Calculations on Ge2SbAlTe5 (No. 156) with rev-vdW-DF2 yield a lattice constant a of 4.183 Å, a lattice constant c of 16.90 Å, a density of 6.045 g/cm³, a mean distance to the nearest neighbour of 2.913 Å, a shortest distance from Ge to its first shell of neighbours of 2.922 Å and a longest distance from Ge to its first shell of neighbours of 3.032 Å.
With LDA, we obtain for Ti2Se3Te (No. 156) (+1% biaxial strain in the (0001) plane) a calculated band gap of 0.0 eV.
Calculations on PdNiGe2 (No. 11) (+3% biaxial strain in the (001) plane) with LDA yield a volume of 14 Å³/atom.
With PBE+D3(BJ), we obtain for Bi2Sb2S3Te3 (No. 160) (+2% biaxial strain in the (001) plane) a volume of 29 Å³/atom.
With PBE, we obtain for PbFCl-type SrFCl (+2.4% biaxial strain in the (001) plane) an energy relative to the unstrained cell of 4.386 meV/atom and a mean in-plane stress, positive in tension of 1.363 GPa.
With PBE+D3, we obtain for GaAl2P3 (P3m1) a lowest optical phonon at the zone centre (negative if imaginary) of 97.65 cm⁻¹.
Calculations on LiZnP (F-43m) with B3PW91 yield a calculated band gap of 2.4 eV. As measured, it has a band gap of 2.04 eV (half-Heusler).
Calculations on K2Ni3Se4O12 (No. 12) with PBE+U yield a largest spin moment on one atom of 1.800 μB.
With MACE-MPA-0 (machine-learned potential), we obtain for Cd3Mn2Te5 (No. 166) (remark: not the ground state) a bulk modulus of 44 GPa.
Calculations on Ga4C (No. 215) (at 2 GPa) with LDA+SOC yield a density of states within about 0.2 eV of the Fermi level of 0.313 states/eV per atom.
With rigid-ion Morse (force field), we obtain for CaZnO2 (No. 166) (R3m order with 50% unlike pairs) an energy relative to the R-3m order with 25% unlike pairs of 3.546 meV/atom.
With PET-OMAD-S (machine-learned potential), we obtain for In2Ga3As5 (Imm2) (-2.4% biaxial strain in the (001) plane, other dimensions held) an energy relative to the unstrained cell of 12.28 meV/atom and a mean in-plane stress, positive in tension of -3.505 GPa.